* a free-standing (110) film of 8 cation layers cut from polar orthorhombic (Pca21) HfO2, polar axis c, with 1 × (O replaced by 2 Cl) on each face per 36 Å² cell: r2SCAN+rVV10 (remark: the same calculation in HSE06 missed its lab check; the k-mesh can miss a band edge) average bulk-referenced IP of the two surfaces 8.89 eV
* antipolar Pbca Hf0.5Zr0.5O2 (211) slab in vacuum (2 cation layers), indices defined for lattice constants 10.0, 5.2, 5.1 Å, hafnium and zirconium occupying alternate planes, nothing adsorbed: one-shot HSE06 on r2SCAN+rVV10 orbitals and geometries (remark: not checked against measurements; it may have no barrier to the lower form; only metastable; the k-mesh can miss a band edge) ionization energy (IE) on the side with the higher vacuum energy 7.70 eV, ionisation energy I measured to the lower of the slab's two vacuum levels 7.67 eV, electron affinity of the surface with the higher vacuum level 2.41 eV, E_vac − E_CBM on the side where the vacuum level is lower 2.38 eV, calculated bandgap energy (counting any surface states) 5.29 eV
* slab model of the orthorhombic Pbcn ZrO2 (111) surface (free-standing, 5 cation layers), both surfaces with 2 × (2 F in place of one O) per 48 Å² cell each, indexed to a 5.0 Å × 5.6 Å × 5.2 Å cell: r2SCAN+rVV10 (remark: the same calculation in HSE06 missed its lab check; the Pbcn crystal isn't quite a minimum; the k-mesh can miss a band edge) average bulk-referenced IP of the two surfaces 8.98 eV
* a free-standing (001) film of 4 cation layers cut from anatase (I41/amd) TiO2, bare: r2SCAN+rVV10 (remark: the same calculation in HSE06 missed its lab check; the k-mesh can miss a band edge) average bulk-referenced IP of the two surfaces 7.24 eV
* c-CeO2(100) (fluorite, Fm-3m, free-standing slab, 6 cation layers), double-sided NH3 adsorption, 1 per side per 29 Å² cell: HSE06 on r2SCAN+rVV10 geometries (remark: not checked against measurements; sensitive to the arrangement of H; the k-mesh can miss a band edge) ionisation potential averaged over the two faces 6.39 eV, electron affinity E_vac − EC (avg. of both sides) 3.57 eV, calculated bandgap energy (counting any surface states) 2.82 eV
* a free-standing (10-10) film of 6 cation layers cut from wurtzite (P63mc) ZnO, at -2% biaxial strain, bare: r2SCAN+rVV10 (remark: not checked against measurements; the k-mesh can miss a band edge) ionisation potential averaged over the two faces 5.89 eV, electron affinity E_vac − EC (avg. of both sides) 4.85 eV, calculated bandgap energy (counting any surface states) 1.04 eV